Calculated properties

Calculations on the (11-20) intermetallic TaSn2 surface (space group P6_222) (3.6 Å thick film) with PBEsol yield a density of states within about 0.2 eV of the Fermi energy of 0.916 states/eV per atom.
Calculations on intermetallic Au3Ag2Zn2 (space group C2/m) with HSE06 yield a density of states within about 0.2 eV of the Fermi energy of 0.226 states/eV per atom.
Calculations on the (11-20) surface of Sc3Zr (space group P-6m2) (8.1 Å film) with r2SCAN+SOC yield a density of states within about 0.2 eV of the Fermi energy of 1.649 states/eV per atom.
Calculations on the (0 0 1) facet of Zr2CuSi4 (zirconium copper silicide) (space group Cmcm) (9.2 Å thick film) with HSE06 yield a density of states within about 0.2 eV of the Fermi energy of 0.347 states/eV per atom.
Calculations on the (1 0 1) Cu2 P1 Se4 surface (space group I-42m) (9.7 Å thick film) with HISS yield a density of states within about 0.2 eV of the Fermi energy of 0.557 states/eV per atom.
With LDA, we obtain for intermetallic PtAg3 (space group I4/mmm) a density of states within about 0.2 eV of the Fermi energy of 0.303 states/eV per atom and a mean Fermi speed of 8.941 10⁵ m/s.
Calculations on Ag3 Br2 Cl2 (space group P-1) with r2SCAN yield a density of states within about 0.2 eV of the Fermi energy of 0.297 states/eV per atom.
With r2SCAN+rVV10, we obtain for the (100) surface of CoPt3 (space group I4/mmm) (3.8 Å film) a density of states within about 0.2 eV of the Fermi energy of 0.746 states/eV per atom, a DOS spin polarization near EF of -18.68 % and a maximum atom-resolved spin moment of 2.434 μ_B.
Calculations on the (10-11) AlB2-type magnesium diboride surface (12.7 Å thick film) with r2SCAN+rVV10 yield a density of states within about 0.2 eV of the Fermi energy of 0.224 states/eV per atom.
Calculations on Ca3PdIn3Ge2 (space group P-62m) with HSE06 yield a density of states within about 0.2 eV of the Fermi energy of 0.203 states/eV per atom.
Calculations on the (11-20) facet of Zr3MoAl2N2 (zirconium molybdenum aluminum nitride) (space group P3m1) (7.9 Å thick film) with HSE06 yield a density of states within about 0.2 eV of the Fermi energy of 0.372 states/eV per atom.
Calculations on the (0 1 0) intermetallic CoCu7 surface (space group P2_1/m) (5.0 Å thick film) with r2SCAN (remark: doubtful: the cell isn't fully relaxed) yield a density of states within about 0.2 eV of the Fermi energy of 0.466 states/eV per atom, a DOS spin polarization near EF of -8.82 % and a maximum atom-resolved spin moment of 2.021 μ_B.
Calculations on the (10-10) Ge2 Mo3 Si1 Ti3 surface (space group P-62m) (6.0 Å thick film) with optPBE-vdW yield a density of states within about 0.2 eV of the Fermi energy of 0.975 states/eV per atom.
With PBEsol+SOC, we obtain for the (1 0 0) P1 S1 U1 surface (space group P4/nmm) (3.7 Å thick film) a density of states within about 0.2 eV of the Fermi energy of 1.596 states/eV per atom, a maximum atom-resolved spin moment of 2.093 μ_B and a largest magnitude of the atomic orbital moment μL of 2.251 μ_B.
With HSE06, we obtain for the (110) surface of Ir2InGa (space group P4/mmm) (12.6 Å film) a density of states within about 0.2 eV of the Fermi energy of 0.402 states/eV per atom.
Calculations on the (101) surface of Sc2TiZn3 (space group P4/mmm) (12.3 Å film) with LDA yield a density of states within about 0.2 eV of the Fermi energy of 1.176 states/eV per atom.
Calculations on a slab model of the (0001) surface of intermetallic Au2Ag3 (thickness ≈ 12 Å, indexed as {111} in the underlying cubic cell, Pd substituted for the outermost Ag) with TASK yield a density of states within about 0.2 eV of the Fermi energy of 0.490 states/eV per atom.
Calculations on the (0 1 0) intermetallic Ag4Al5 surface (space group P-1) (8.5 Å thick film) with HSE06 yield a density of states within about 0.2 eV of the Fermi energy of 0.223 states/eV per atom.
With LDA, we obtain for the (11-20) facet of TiPdGe (titanium palladium germanide) (space group P-6m2) (6.4 Å thick film) a density of states within about 0.2 eV of the Fermi energy of 0.899 states/eV per atom.
With WC, we obtain for intermetallic Rh2Ni3 (space group Immm) a density of states within about 0.2 eV of the Fermi energy of 1.814 states/eV per atom, a DOS spin polarization near EF of -14.41 % and a maximum atom-resolved spin moment of 0.637 μ_B.
With HSE06, we obtain for NbO2 (niobium dioxide) (space group P-1) a density of states within about 0.2 eV of the Fermi energy of 0.155 states/eV per atom.
Calculations on V2GaC (vanadium gallium carbide) (space group R-3m) with r2SCAN yield a density of states within about 0.2 eV of the Fermi energy of 0.610 states/eV per atom and a mean Fermi speed of 3.251 10⁵ m/s.
With OFR2, we obtain for the (1 0 0) ordered LaP0.8Sb0.2 surface (space group C2/m) (12.4 Å thick film) a density of states within about 0.2 eV of the Fermi energy of 0.226 states/eV per atom.
Calculations on SrCuGe (space group P63/mmc) with r2SCAN yield a density of states within about 0.2 eV of the Fermi energy of 0.743 states/eV per atom.